4H-SiC:Sn (P63mc, 1.56% of C sites, [Sn] = 7.6×10²⁰ cm⁻³), dopants: neutral and periodic, site: hexagonal, neighbors: 4 Si, lattice: undoped r2SCAN, site symmetry: 3m, SOC: off / TASK on r²SCAN geometries (remark: not checked against measurements; another form is close in energy, and other methods may prefer it) / calculated mean energy of the impurity band in the gap (above the valence band edge): 0.87 eV / calculated bottom of the impurity band in the gap (above the valence band edge): 0.64 eV / calculated top of the impurity band in the gap (above the valence band edge): 1.19 eV / filling of the impurity band in the gap: 100 % / share on Sn of the impurity band in the gap: 33 % / share on Sn's neighbors of the impurity band in the gap: 20 %
substitutionally doped 2H-MoTe$_2$ (P63/mmc, P on Te, site fraction 6.25%, N_P = 1.6×10²¹ cm⁻³), neutral dopants periodically arranged in the layered bulk, cell fixed to the undoped r2SCAN+rVV10 one, spin-orbit interaction omitted / LAK on r²SCAN+rVV10 geometries (remark: not checked against measurements; its carriers are neither clearly free nor bound; the valence band edge is ill-defined) / calculated mean energy of the impurity band in the gap (above the valence band edge): 0.14 eV / calculated bottom of the impurity band in the gap (above the valence band edge): -0.23 eV / calculated top of the impurity band in the gap (above the valence band edge): 0.62 eV / filling of the impurity band in the gap: 50 % / share on P of the impurity band in the gap: 13 % / share on P's neighbors of the impurity band in the gap: 47 %
β-Ga2O3 (C2/m) with Sb on 2.5% of the Ga sites (9.5×10²⁰ cm⁻³), periodic array of neutral dopants, site beside 6 O, at the undoped r2SCAN lattice, site symmetry m, no spin-orbit coupling / r2SCAN (remark: not checked against measurements) / calculated mean energy of the impurity band in the gap (above the valence band edge): 2.26 eV / calculated bottom of the impurity band in the gap (above the valence band edge): 2.06 eV / calculated top of the impurity band in the gap (above the valence band edge): 2.31 eV / filling of the impurity band in the gap: 100 % / share on Sb of the impurity band in the gap: 34 % / share on Sb's neighbors of the impurity band in the gap: 51 %
1.85 at.% N-substituted Ge (Fd-3m, impurity density 8.1×10²⁰ cm⁻³), periodic neutral impurities, r2SCAN lattice of the undoped host, spin-orbit coupling neglected, conduction band minimum taken at the L point / LAK on r²SCAN geometries (remark: not checked against measurements) / calculated mean energy of the impurity band in the gap (above the valence band edge): 0.27 eV / calculated bottom of the impurity band in the gap (above the valence band edge): -0.21 eV / calculated top of the impurity band in the gap (above the valence band edge): 0.73 eV / filling of the impurity band in the gap: 50 % / share on N of the impurity band in the gap: 13 % / share on N's neighbors of the impurity band in the gap: 30 %
1.85 at.% In-substituted Si (Fd-3m, impurity density 9.2×10²⁰ cm⁻³), periodic charge-neutral doping, pristine r2SCAN lattice constants, SOC not included / LAK on r²SCAN geometries (remark: not checked against measurements; its carriers are neither clearly free nor bound; the valence band edge is ill-defined) / calculated mean energy of the impurity band in the gap (above the valence band edge): 0.05 eV / calculated bottom of the impurity band in the gap (above the valence band edge): -0.15 eV / calculated top of the impurity band in the gap (above the valence band edge): 0.33 eV / filling of the impurity band in the gap: 64 % / share on In of the impurity band in the gap: 17 % / share on In's neighbors of the impurity band in the gap: 25 %
R3m phase of InGaZnO$_4$ with antimony impurities occupying 6.25% of the zinc lattice sites (7.7×10²⁰ per cm³), non-SOC calculation, crystal with distinct Ga and Zn layers, ordered array of charge-neutral dopants, local symmetry C$_s$, undoped lattice constants from r2SCAN / LAK on r²SCAN geometries (remark: not checked against measurements) / calculated mean energy of the impurity band in the gap (above the valence band edge): 1.36 eV / calculated bottom of the impurity band in the gap (above the valence band edge): 1.16 eV / calculated top of the impurity band in the gap (above the valence band edge): 1.40 eV / filling of the impurity band in the gap: 100 % / share on Sb of the impurity band in the gap: 30 % / share on Sb's neighbors of the impurity band in the gap: 47 %
1.0×10²¹ cm⁻³ Te-doped SiC (polytype 4H, P63mc, Si-site dopant fraction 2.08%), dopants: neutral and periodic, site: hexagonal, neighbors: 4 C, lattice: undoped r2SCAN, site symmetry: 3m, SOC: off / HSE06 on r²SCAN geometries (remark: not checked against measurements; another form is close in energy, and other methods may prefer it) / calculated mean energy of the impurity band in the gap (above the valence band edge): 2.05 eV / calculated bottom of the impurity band in the gap (above the valence band edge): 1.76 eV / calculated top of the impurity band in the gap (above the valence band edge): 2.14 eV / filling of the impurity band in the gap: 100 % / share on Te of the impurity band in the gap: 33 % / share on Te's neighbors of the impurity band in the gap: 34 %
7.6×10²⁰ cm⁻³ Bi-doped SiC (polytype 3C, F-43m, C-site dopant fraction 1.56%), periodic charge-neutral doping, pristine r2SCAN lattice constants, SOC not included / HSE06 on r²SCAN geometries (remark: not checked against measurements; the valence band edge is ill-defined) / calculated mean energy of the impurity band in the gap (above the valence band edge): 0.46 eV / calculated bottom of the impurity band in the gap (above the valence band edge): 0.38 eV / calculated top of the impurity band in the gap (above the valence band edge): 0.59 eV / filling of the impurity band in the gap: 100 % / share on Bi of the impurity band in the gap: 27 % / share on Bi's neighbors of the impurity band in the gap: 14 %
O-doped GaAs (F-43m, 8.1×10²⁰ cm⁻³, 3.7% of As sites substituted), periodic charge-neutral doping, pristine r2SCAN lattice constants, SOC not included / LAK on r²SCAN geometries (remark: not checked against measurements) / calculated mean energy of the impurity band in the gap (above the valence band edge): 0.95 eV / calculated bottom of the impurity band in the gap (above the valence band edge): 0.00 eV / calculated top of the impurity band in the gap (above the valence band edge): 1.39 eV / filling of the impurity band in the gap: 50 % / share on O of the impurity band in the gap: 9 % / share on O's neighbors of the impurity band in the gap: 39 %
InGaZnO4 (R3m) with B on 25% of the Ga sites (3.1×10²¹ cm⁻³), crystal with Ga and Zn in separate layers, periodic array of neutral dopants, at the undoped r2SCAN lattice, site symmetry 3m, no spin-orbit coupling / r2SCAN (remark: not checked against measurements; the valence band edge is ill-defined) / calculated mean energy of the impurity band in the gap (above the valence band edge): 0.20 eV / calculated bottom of the impurity band in the gap (above the valence band edge): 0.05 eV / calculated top of the impurity band in the gap (above the valence band edge): 0.35 eV / filling of the impurity band in the gap: 100 % / share on B of the impurity band in the gap: 0.0 % / share on B's neighbors of the impurity band in the gap: 42 %
Sn-doped 3C-SiC (F-43m) with 6.25% of the C sites substituted (3.0×10²¹ cm⁻³), periodic charge-neutral doping, pristine r2SCAN lattice constants, SOC not included / HSE06 on r²SCAN geometries (remark: not checked against measurements; the valence band edge is ill-defined) / calculated mean energy of the impurity band in the gap (above the valence band edge): 0.72 eV / calculated bottom of the impurity band in the gap (above the valence band edge): 0.35 eV / calculated top of the impurity band in the gap (above the valence band edge): 1.26 eV / filling of the impurity band in the gap: 100 % / share on Sn of the impurity band in the gap: 34 % / share on Sn's neighbors of the impurity band in the gap: 21 %
Ge (Fd-3m) with N on 0.781% of the Ge sites (3.4×10²⁰ cm⁻³), periodic array of neutral dopants, at the undoped r2SCAN lattice, no spin-orbit coupling, conduction band edge taken at L / TASK on r²SCAN geometries (remark: not checked against measurements) / calculated mean energy of the impurity band in the gap (above the valence band edge): 0.38 eV / calculated bottom of the impurity band in the gap (above the valence band edge): 0.00 eV / calculated top of the impurity band in the gap (above the valence band edge): 0.55 eV / filling of the impurity band in the gap: 50 % / share on N of the impurity band in the gap: 11 % / share on N's neighbors of the impurity band in the gap: 28 %
4H-SiC:Te (P63mc, 1.56% of Si sites, [Te] = 7.6×10²⁰ cm⁻³), dopants: neutral and periodic, site: hexagonal, neighbors: 4 C, lattice: undoped r2SCAN, site symmetry: 3m, SOC: off / HSE06 on r²SCAN geometries (remark: not checked against measurements; another form is close in energy, and other methods may prefer it) / calculated mean energy of the impurity band in the gap (above the valence band edge): 2.04 eV / calculated bottom of the impurity band in the gap (above the valence band edge): 1.77 eV / calculated top of the impurity band in the gap (above the valence band edge): 2.12 eV / filling of the impurity band in the gap: 100 % / share on Te of the impurity band in the gap: 34 % / share on Te's neighbors of the impurity band in the gap: 33 %
rhombohedral InGaZnO$_4$ (R3m) with Se substituting for 2.78% of the O (1.4×10²¹ dopants per cm³), crystal with Ga and Zn in separate layers, periodic array of neutral dopants, site beside 1 Ga and 3 Zn, at the undoped r2SCAN lattice, site symmetry m, no spin-orbit coupling / r2SCAN (remark: not checked against measurements; another form is close in energy, and other methods may prefer it; the valence band edge is ill-defined) / calculated mean energy of the impurity band in the gap (above the valence band edge): 0.30 eV / calculated bottom of the impurity band in the gap (above the valence band edge): 0.08 eV / calculated top of the impurity band in the gap (above the valence band edge): 0.52 eV / filling of the impurity band in the gap: 100 % / share on Se of the impurity band in the gap: 31 % / share on Se's neighbors of the impurity band in the gap: 18 %
β-Ga2O3 (C2/m) with B on 4.17% of the Ga sites (1.6×10²¹ cm⁻³), periodic array of neutral dopants, site beside 4 O, at the undoped r2SCAN lattice, site symmetry m, no spin-orbit coupling / TASK on r²SCAN geometries (remark: not checked against measurements; another form is close in energy, and other methods may prefer it) / calculated mean energy of the impurity band in the gap (above the valence band edge): 0.16 eV / calculated bottom of the impurity band in the gap (above the valence band edge): 0.08 eV / calculated top of the impurity band in the gap (above the valence band edge): 0.18 eV / filling of the impurity band in the gap: 100 % / share on B of the impurity band in the gap: 0.0 % / share on B's neighbors of the impurity band in the gap: 59 %
3C-SiC (F-43m) with Bi on 3.12% of the C sites (1.5×10²¹ cm⁻³), periodic array of neutral dopants, at the undoped r2SCAN lattice, no spin-orbit coupling / HSE06 on r²SCAN geometries (remark: not checked against measurements; the valence band edge is ill-defined) / calculated mean energy of the impurity band in the gap (above the valence band edge): 0.52 eV / calculated bottom of the impurity band in the gap (above the valence band edge): 0.28 eV / calculated top of the impurity band in the gap (above the valence band edge): 0.66 eV / filling of the impurity band in the gap: 100 % / share on Bi of the impurity band in the gap: 28 % / share on Bi's neighbors of the impurity band in the gap: 14 %
P63mc ZnO containing 2.6×10²¹ cm⁻³ of Sn_Zn substitutional defects (6.25% of Zn sites), periodic charge-neutral doping, pristine r2SCAN lattice constants, SOC not included / r2SCAN (remark: not checked against measurements) / calculated mean energy of the impurity band in the gap (above the valence band edge): 1.16 eV / calculated bottom of the impurity band in the gap (above the valence band edge): 0.27 eV / calculated top of the impurity band in the gap (above the valence band edge): 1.42 eV / filling of the impurity band in the gap: 100 % / share on Sn of the impurity band in the gap: 25 % / share on Sn's neighbors of the impurity band in the gap: 50 %
C-doped GaAs (F-43m, 3.4×10²⁰ cm⁻³, 1.56% of Ga sites substituted), periodic charge-neutral doping, pristine r2SCAN lattice constants, SOC not included / LAK on r²SCAN geometries (remark: not checked against measurements) / calculated mean energy of the impurity band in the gap (above the valence band edge): 1.14 eV / calculated bottom of the impurity band in the gap (above the valence band edge): 0.65 eV / calculated top of the impurity band in the gap (above the valence band edge): 1.27 eV / filling of the impurity band in the gap: 51 % / share on C of the impurity band in the gap: 18 % / share on C's neighbors of the impurity band in the gap: 31 %
SnO$_2$ (tetragonal, P42/mnm) with 2.08% S occupancy of the O site (1.1×10²¹ cm⁻³), periodic array of neutral dopants, at the undoped r2SCAN lattice, site symmetry m, no spin-orbit coupling / LAK on r²SCAN geometries (remark: not checked against measurements; another form is close in energy, and other methods may prefer it; the valence band edge is ill-defined) / calculated mean energy of the impurity band in the gap (above the valence band edge): 0.27 eV / calculated bottom of the impurity band in the gap (above the valence band edge): 0.24 eV / calculated top of the impurity band in the gap (above the valence band edge): 0.31 eV / filling of the impurity band in the gap: 100 % / share on S of the impurity band in the gap: 44 % / share on S's neighbors of the impurity band in the gap: 3 %
O-doped InP (F-43m, 3.1×10²⁰ cm⁻³, 1.56% of P sites substituted), periodic doping, neutral charge state, lattice vectors held at pristine r2SCAN+rVV10 values, SOC off / r2SCAN (remark: not checked against measurements; its carriers are neither clearly free nor bound) / calculated mean energy of the impurity band in the gap (above the valence band edge): 1.00 eV / calculated bottom of the impurity band in the gap (above the valence band edge): 0.50 eV / calculated top of the impurity band in the gap (above the valence band edge): 1.12 eV / filling of the impurity band in the gap: 50 % / share on O of the impurity band in the gap: 6 % / share on O's neighbors of the impurity band in the gap: 37 %
Sb-doped 3C-SiC (F-43m) with 3.7% of the C sites substituted (1.8×10²¹ cm⁻³), periodic charge-neutral doping, pristine r2SCAN lattice constants, SOC not included / TASK on r²SCAN geometries (remark: not checked against measurements; the valence band edge is ill-defined) / calculated mean energy of the impurity band in the gap (above the valence band edge): 0.40 eV / calculated bottom of the impurity band in the gap (above the valence band edge): -0.02 eV / calculated top of the impurity band in the gap (above the valence band edge): 0.78 eV / filling of the impurity band in the gap: 100 % / share on Sb of the impurity band in the gap: 33 % / share on Sb's neighbors of the impurity band in the gap: 13 %
4.5×10²⁰ cm⁻³ Sn-doped SiC (polytype 3C, F-43m, C-site dopant fraction 0.926%), periodic charge-neutral doping, pristine r2SCAN lattice constants, SOC not included / LAK on r²SCAN geometries (remark: not checked against measurements) / calculated mean energy of the impurity band in the gap (above the valence band edge): 0.84 eV / calculated bottom of the impurity band in the gap (above the valence band edge): 0.78 eV / calculated top of the impurity band in the gap (above the valence band edge): 0.90 eV / filling of the impurity band in the gap: 100 % / share on Sn of the impurity band in the gap: 33 % / share on Sn's neighbors of the impurity band in the gap: 20 %
4H-SiC (P63mc) with Sn on 2.08% of the C sites (1.0×10²¹ cm⁻³), periodic array of neutral dopants, site beside 4 Si (hexagonal), at the undoped r2SCAN lattice, site symmetry 3m, no spin-orbit coupling / r2SCAN (remark: not checked against measurements; another form is close in energy, and other methods may prefer it; the valence band edge is ill-defined) / calculated mean energy of the impurity band in the gap (above the valence band edge): 0.62 eV / calculated bottom of the impurity band in the gap (above the valence band edge): 0.46 eV / calculated top of the impurity band in the gap (above the valence band edge): 0.78 eV / filling of the impurity band in the gap: 100 % / share on Sn of the impurity band in the gap: 32 % / share on Sn's neighbors of the impurity band in the gap: 19 %
P63mc ZnO containing 2.6×10²¹ cm⁻³ of Ge_Zn substitutional defects (6.25% of Zn sites), periodic charge-neutral doping, pristine r2SCAN lattice constants, SOC not included / HSE06 on r²SCAN geometries (remark: not checked against measurements) / calculated mean energy of the impurity band in the gap (above the valence band edge): 1.25 eV / calculated bottom of the impurity band in the gap (above the valence band edge): 0.66 eV / calculated top of the impurity band in the gap (above the valence band edge): 1.45 eV / filling of the impurity band in the gap: 100 % / share on Ge of the impurity band in the gap: 28 % / share on Ge's neighbors of the impurity band in the gap: 52 %